Computed values

[r2SCAN+rVV10//rev-vdW-DF2] MoO* → Mo* + O* on C-precovered Mo(110) (7.1 C/nm²), 1.12 nm² surface supercell (remark: the same calculation in rev-vdW-DF2 missed its lab check on clean surfaces' barriers; the surface itself rearranges; the layer rearranges into a lower form than its reference; the layer has a lower arrangement that the search missed; the layer rearranges into a higher form than its reference, and a lower one may exist; the search may have missed a lower arrangement of the layer; may include a further rebuilding of the surface; only an estimate, as no saddle converged): reverse reaction barrier with respect to separately adsorbed products = 1.14 eV
[r2SCAN+rVV10//rev-vdW-DF2] reaction H2* → 2 H* on Ru(0001) precovered with 1.3 cymene per nm², 1.59 nm² cell, cymene: p-cymene (remark: the same calculation in rev-vdW-DF2 missed its lab check on clean surfaces' barriers; the top lies below the separated reactants or products): reverse reaction barrier with respect to separately adsorbed products = 0.82 eV, transition-state energy referenced to the vapor-phase reactant = -0.64 eV